First-principles data

PdCaBN (space group #129) by PBEsol => incompressibility 133 GPa
Li2TeCl6 (space group P-31m), sheet, 1 layer by rVV10 => cleavage energy E_cl 0.2 J/m²
Zn2Cd2Mg3O7 (space group #8), neutral cadmium on the zinc site (site 2 of 2), 42-atom supercell, referenced to the pure elements by PBEsol => defect formation energy 1.0 eV
K3ZrNb2O9 (space group P-3m1) by r2SCAN => cell length a 5.739 Å, c-axis lattice parameter 7.035 Å
KNaSn2Cl6 (space group R3), neutral Sn interstitial, 30-atom cell, from the pure elements by HSE06 (remark: doubtful: it includes the strain energy of another functional's geometry) => defect formation energy 1.7 eV
CaSrGe (space group #216), substitutional lutetium impurity at the calcium site, site fraction 1/8 by PBEsol (remark: doubtful: the moment doesn't fit the electron count, so bands are partly filled on this k-mesh) => cell spin magnetic moment 0.778 μB, largest atomic spin magnetic moment 0.016 μB
Sb2STe2 (space group #6), ultrathin sheet, layer count 1 by r²SCAN+D3(BJ) => conduction-band effective mass 0.15 m_e
ZnY5Mg4 (110) surface (space group #123), 10.3 Å slab by HSE12 => vacuum work function 3.6 eV
CaSrSb (space group #139) by HSE06 => calculated largest eigenvalue gap in the neighborhood of the Fermi level 0.631 eV, calculated gap between the highest occupied and lowest unoccupied levels 0.631 eV
AuAgFr2Cl6 (space group #139) by PET-MAD-S 1.6 (machine-learned potential) => stiffness matrix element C44 13.08 GPa, polycrystalline Poisson's ratio ν (Hill average) 0.268, isotropic aggregate V_P 3.021 km/s, polycrystalline transverse sound velocity 1.700 km/s, elastic Debye temperature θ_D 184.0 K
Cr3Ta2NbC6 (space group P3m1), P substituting for C (site 5 of 6), 1 in 24 by r2SCAN => DOS near E_F (about ±0.4 eV) 0.344 states/eV per atom, degree of spin polarisation around E_F 24.92 %, cell spin magnetic moment 25.64 μB, largest atomic spin magnetic moment 2.361 μB
Ni2B (space group Pnma) by HSE03 => DOS near E_F (about ±0.4 eV) 0.410 states/eV per atom
La4In2O (space group I4/mmm), (100) surface, 9.8 Å film by MACE-MPA-0 (machine-learned potential) => surface energy γ 0.7 J/m²
ScCoTiSi2 (space group C2/m) by MACE-MPA-0 (machine-learned potential) => E_f -0.8 eV per atom
Ca3Sn (space group P63/m), (10-11) surface, 12.4 Å film by r²SCAN+D3(BJ) => surface energy γ 1.0 J/m²
Ni2VTiSi3Ge (space group #12) by MACE-MPA-0 (machine-learned potential) (remark: doubtful: it relaxed to a cell whose proportions differ from the given one's by over 8%) => incompressibility 169 GPa
Zr4AuGa (space group P4/mcc) by r2SCAN => cell length a 6.787 Å, c-axis lattice parameter 5.412 Å
Zn3Al (space group I4/mmm) by MS0 => DOS near E_F (about ±0.4 eV) 0.310 states/eV per atom
Y2Cs2S3Te (11-20) surface (space group #156), 10.3 Å slab by r2SCAN => calculated direct gap E_g,dir 1.884 eV
CrGa2AlO6 (space group R3), Sn substituting for Cr, 1 in 4 by r2SCAN (remark: doubtful) => substitutional energy 4.3 eV
ScCu6O8 (space group Fm-3m), neutral Cu vacancy, 30-atom cell by HISS => DOS near E_F (about ±0.4 eV) 0.327 states/eV per atom
Ag2K2GeSe4 (001) surface (space group #70), 10.7 Å slab by rSCAN => ionization energy 5.1 eV
SrAg2Te2 (space group I4/mmm), (100) surface, 8.4 Å film by HSE06 (remark: doubtful: it includes the strain energy of another functional's geometry) => surface energy γ 0.5 J/m²
BiZnCu, substitutional germanium impurity at the bismuth site in a sheet, site fraction 1/8 by r2SCAN (remark: doubtful) => vacuum work function 4.0 eV